Within r²SCAN, the Ca-La-In compound CaLa3In12 (space group #123) is found to have a width of the photon-energy range with hyperbolic dispersion of 0.00 eV and an average interband contribution to Im(ε) in the 800–2500 nm range of 47.